{"compound": "fluorinated monoclinic HfO2(-111) surface at a F coverage of 18.3 nm⁻²", "system": "reaction Hf(hfac)4* → Hf vacancy + Hf(hfac)4(g) at a top Hf atom (originally bonded to 6 F; already out on the surface, 6.3 Å from its lattice site), in a rebuilt form of the surface, 1.31 nm² cell", "method": "RPBE//r2SCAN+rVV10", "remark": "not checked against measurements; crowded by its periodic images; the surface has many rebuilt forms, and lower ones may exist; the surface is metastable, as it has a lower form", "desorption energy of the etch product [eV]": -2.40}